| Crystal | Symmetry | Theory | Density of states N(E) averaged over approximately EF ± 0.2 eV [states/eV per atom] |
|---|---|---|---|
| Ba₂F₂O₂Pt | I4/mmm, #139 | MN15-L | 0.247 |